rev-vdW-DF2 predicts that the reaction RhO(acac)* → RhO* + acac* on Rh(111) (acac: acetylacetonate) (remark: DFT didn't follow the whole path) has a dTS(Rh-O), breaking bond of 2.91 angstrom, an imaginary frequency of the transition state (magnitude, rigid slab) of 59 cm⁻¹, a net adsorbate charge at the transition state from Bader analysis of -0.95 e and a change in forward activation energy on including zero-point energy of -0.06 eV.